DFT results

compound	case	functional	remark	Fermi level above the amorphous InGaZnO₄ VBM at which charge states +4 and +3 have equal formation energy [eV]
N on O's site near the interface of amorphous Al2O3 on amorphous InGaZnO4	2.5 Å into the amorphous InGaZnO4 from interface 1	HISS	one site in one model; one charge is only metastable; the glass itself may hold the carrier; includes a wider rearrangement of the stack; its depth differs with its charge; the same calculation in HSE06 missed its lab check	3.97